Computed values

Task: estimate the ωB97M(2) with measured sublimation enthalpies result for the reaction Ru(CH2CHCHCH2)(PhEt)(g) + 8 H2(g) → Ru(s) + 4 C2H4(g) + 4 CH4(g) (PhEt: ethylbenzene) (remark: the same calculation in ωB97M-V missed its lab check).
Answer: ΔH_rxn(298 K) -2.70 eV

Task: estimate the CCSD(T) with measured sublimation enthalpies and rev-vdW-DF2's formation energy of the solid result for the reaction Ni(CO)4(g) + Si2H6(g) → NiSi2(s) + 4 CO(g) + 3 H2(g).
Answer: ΔH_rxn(298 K) 0.07 eV

Q: What does ωB97M-V with measured sublimation enthalpies give for the reaction Ir(MeCp)(cod)(g) + 75/2 N2O(g) → Ir(s) + 14 CO2(g) + 75/2 N2(g) + 19/2 H2O(g) (cod: 1,5-cyclooctadiene) (remark: this method missed its lab check)?
A: The ΔH_rxn(298 K) is -115.75 eV.

Task: estimate the ωB97M(2) with measured sublimation enthalpies and rev-vdW-DF2's formation energy of the solid result for the reaction Ru(acac)2(CO)2(g) + 10 SiHCl3(g) → RuSi(s) + 5 SiCl4(g) + 4 SiCl2(g) + 5 C2H2(g) + 2 CO(g) + 2 H2(g) + 2 HCl(g) + 4 H2O(g) (acac: acetylacetonate) (remark: the same calculation in ωB97M-V missed its lab check).
Answer: ΔH_rxn(298 K) 18.32 eV

Q: What does ωB97M(2) with measured sublimation enthalpies give for the reaction MoH2Cp2(g) + 10 HCOOH(g) → Mo(s) + 20 CO(g) + 16 H2(g) (remark: the same calculation in ωB97M-V missed its lab check)?
A: The ΔH_rxn(298 K) is 14.05 eV.

Task: estimate the ωB97M(2) with measured sublimation enthalpies result for the reaction RhCp(CO)2(g) + 5 O2(g) → Rh(s) + 5 CO2(g) + 2 CO(g) + 5/2 H2(g) (remark: the same calculation in ωB97M-V missed its lab check).
Answer: ΔH_rxn(298 K) -20.41 eV

Task: estimate the ωB97M-V with measured sublimation enthalpies and rev-vdW-DF2's formation energy of the solid result for the reaction Ir(acac)3(g) + 9/2 Al(CH3)2Cl(g) → IrAl3(s) + 3/2 AlCl3(g) + 3 CH2CCHCCH(g) + 6 CO(g) + 27/2 H2(g) + 3 CH3(g) (acac: acetylacetonate) (remark: this method missed its lab check).
Answer: ΔH_rxn(298 K) 23.58 eV

Q: What does ωB97M-V with measured sublimation enthalpies and rev-vdW-DF2's formation energy of the solid give for the reaction 2 Ni(tmeda)Cl2(g) + 4 SiHCl3(g) → Ni2Si(s) + 2 tmeda(g) + 3 SiCl4(g) + 4 HCl(g) (tmeda: tetramethylethylenediamine) (remark: this method missed its lab check)?
A: The ΔH_rxn(298 K) is 0.67 eV.

Q: What does ωB97M-V with measured sublimation enthalpies and rev-vdW-DF2's formation energy of the solid give for the reaction MoOCl4(g) + 2 Si2Cl6(g) + 5 H2(g) → MoSi2(s) + SiCl4(g) + SiCl3OH(g) + 9 HCl(g) (remark: this method missed its lab check)?
A: The ΔH_rxn(298 K) is -0.25 eV.

Task: estimate the CCSD(T) with measured sublimation enthalpies and rev-vdW-DF2's formation energy of the solid result for the reaction 7 Al(CH3CH(CH2)CH3)3(g) + Ti(CH3)2Cp2(g) → Al3Ti(s) + 2 Al(CH3CH(CH2)CH3)2(CH3)(g) + 2 AlCp(g) + 17 CH3C(CH2)CH3(g) + 17/2 H2(g).
Answer: ΔH_rxn(298 K) 12.58 eV

Q: What does CCSD(T) with measured sublimation enthalpies and rev-vdW-DF2's formation energy of the solid give for the reaction NiCp2(g) + SiH4(g) → NiSi(s) + 2 CpH(g) + H2(g)?
A: The ΔH_rxn(298 K) is -1.43 eV.

Q: What does CCSD(T) with measured sublimation enthalpies and rev-vdW-DF2's formation energy of the solid give for the reaction 2 RuCl4(g) + 14 SiH3Cl(g) → Ru2Si3(s) + 11 SiCl2(g) + 21 H2(g)?
A: The ΔH_rxn(298 K) is 0.45 eV.

Task: estimate the ωB97M-V with measured sublimation enthalpies and rev-vdW-DF2's formation energy of the solid result for the reaction Co(iPr-dad)2(g) + 3/2 Si2Cl6(g) → CoSi(s) + 2 SiCl2(g) + 2 CH3CN(g) + 3/2 C2H4(g) + 9/2 C2H2(g) + 5 HCl(g) + 2 NH3(g) (iPr-dad: 1,4-diisopropyl-1,4-diazabutadiene) (remark: this method missed its lab check).
Answer: ΔH_rxn(298 K) 17.92 eV

Q: What does CCSD(T) with measured sublimation enthalpies and rev-vdW-DF2's formation energy of the solid give for the gas-to-solid reaction forming one TaSi₂(s) from TaCl₅(g) and 9/2 SiH₃CH₃(g), with 5/2 SiCl₂(g), 27/4 H₂(g) and 9/2 CH₃(g) as by-products?
A: The ΔH_rxn(298 K) is 10.79 eV.

Task: estimate the ωB97M-V with measured sublimation enthalpies and rev-vdW-DF2's formation energy of the solid result for the reaction Co(iPr-amd)2(g) + 4 SiH3Cl(g) → CoSi2(s) + 2 CH3CCH(g) + 2 SiCl2(g) + 4 CH3CN(g) + C2H4(g) + 11 H2(g) (iPr-amd: N,N'-diisopropylacetamidinate) (remark: this method missed its lab check).
Answer: ΔH_rxn(298 K) 10.25 eV

Q: What does ωB97M(2) with measured sublimation enthalpies and rev-vdW-DF2's formation energy of the solid give for the reaction NbCp(CO)4(g) + 11/3 SiH2I2(g) → NbSi2(s) + 5/3 SiI4(g) + 5/3 CH3CCH(g) + 4 CO(g) + 5/2 H2(g) + 2/3 HI(g) (remark: the same calculation in ωB97M-V missed its lab check)?
A: The ΔH_rxn(298 K) is 2.87 eV.

Q: What does ωB97M(2) with measured sublimation enthalpies and rev-vdW-DF2's formation energy of the solid give for the reaction TiCpCl3(g) + 7/2 SiH4(g) → TiSi2(s) + 3/2 SiCl2(g) + 5/2 C2H4(g) + 9/2 H2(g) (remark: the same calculation in ωB97M-V missed its lab check)?
A: The ΔH_rxn(298 K) is 2.35 eV.

Q: What does ωB97M(2) with measured sublimation enthalpies and rev-vdW-DF2's formation energy of the solid give for the reaction 2 Rh(acac)(CO)2(g) + 11 AlH3(N(CH3)3)(g) → Rh2Al9(s) + 2 AlH2(acac)(g) + 11 N(CH3)3(g) + 4 CO(g) + 29/2 H2(g) (acac: acetylacetonate) (remark: the same calculation in ωB97M-V missed its lab check)?
A: The ΔH_rxn(298 K) is -5.00 eV.

Task: estimate the ωB97M(2) with measured sublimation enthalpies and rev-vdW-DF2's formation energy of the solid result for the reaction Ta(N(CH3)2)5(g) + 3 Al(CH3)3(g) + 2 H2(g) → Al3Ta(s) + 5 CH3NCH2(g) + 9 CH4(g) (remark: the same calculation in ωB97M-V missed its lab check).
Answer: ΔH_rxn(298 K) 0.27 eV

Task: estimate the ωB97M-V with measured sublimation enthalpies and rev-vdW-DF2's formation energy of the solid result for the reaction 3 RhCl(PF3)2(g) + 11 SiH3Cl(g) → Rh3Si4(s) + 6 PF3(g) + 7 SiCl2(g) + 33/2 H2(g) (remark: this method missed its lab check).
Answer: ΔH_rxn(298 K) -0.03 eV

Q: What does ωB97M(2) with measured sublimation enthalpies and rev-vdW-DF2's formation energy of the solid give for the reaction 7/2 [AlH(CH3)2]2(g) + TiF4(g) → TiAl2(s) + 4 Al(CH3)2F(g) + AlH2(CH3)(g) + 5 CH4(g) (remark: the same calculation in ωB97M-V missed its lab check)?
A: The ΔH_rxn(298 K) is -1.81 eV.

Task: estimate the ωB97M-V with measured sublimation enthalpies and rev-vdW-DF2's formation energy of the solid result for the reaction 3 Ir(EtCp)(cod)(g) + 5/3 Si3H8(g) → Ir3Si5(s) + 3 cyclo[C(CHCH3)CHCHCHCH](g) + 3 CHCCCH(g) + 6 C2H2(g) + 103/6 H2(g) (cod: 1,5-cyclooctadiene) (remark: this method missed its lab check).
Answer: ΔH_rxn(298 K) 24.75 eV

Task: estimate the ωB97M(2) with measured sublimation enthalpies and rev-vdW-DF2's formation energy of the solid result for the reaction 2 CoCp(CO)2(g) + 9 AlH3(N(CH3)3)(g) → Co2Al9(s) + 2 CpH(g) + 9 N(CH3)3(g) + 4 CO(g) + 25/2 H2(g) (remark: the same calculation in ωB97M-V missed its lab check).
Answer: ΔH_rxn(298 K) 3.82 eV